1. B on the Si site at the (112)[1-10] symmetric tilt grain boundary in C11b WSi2, substitutional at the most compressed Si site, one solute per 0.82 nm²: r2SCAN (remark: not checked against measurements) solute segregation energy, referenced to a substitutional site in bulk WSi2 (negative values favour segregation) -0.28 eV